Calculated properties

MACE-MPA-0 (machine-learned potential) gives Co₃Cu₃Ti₂ (Fmmm, orthorhombic) (remark: doubtful: the cell and its end members may not have kept one structure) an energy of mixing ΔE_mix (reference states: TiCu₃ and TiCo₃, both in space group Pm3̄m) of -76.15 meV per atom.
MACE-MPA-0 (machine-learned potential) predicts that CoCu₂Ti (P4/mmm, tetragonal) (remark: doubtful: the cell and its end members may not have kept one structure) has an energy of mixing ΔE_mix (reference states: TiCu₃ and TiCo₃, both in space group Pm3̄m) of -88.36 meV per atom.